Q: What does PET-MAD-S 1.6 (machine-learned potential) give for Ti3Ta3GeSi2 [P-62m]?
A: The C44 is 103.3 GPa, the highest phonon frequency at q = 0 for the cell used in the calculation is 415.1 cm^-1, the Poisson's ratio (Voigt–Reuss–Hill average) is 0.268, the longitudinal sound velocity vl (polycrystalline) is 5.425 km/s, the transverse elastic wave velocity in the polycrystal is 3.055 km/s and the ΘD (elastic) is 403.0 K.